[r²SCAN+rVV10] MnSeS in R3m: average manganese spin moment with its induced spin polarisation included = 3 μ_B
[r²SCAN] ordered Mg0.5Zn1.5Pd in C2/c: ρλ product along the least favorable axis = 16.1 ×10⁻¹⁶ Ω m²
[r²SCAN+rVV10] RbCuNpSe3 in Cmcm: d_NN(Cu–Se) = 2.42 Å, d_NN(Np–Se) = 2.81 Å, d_NN(Rb–Se) = 3.41 Å
[r²SCAN+rVV10 shifted to the HSE06 gap] Ba2NAt in R-3m: refractive index at 589 nm (E ⊥ c) = 2.59, RI at 589 nm (along c) = 2.61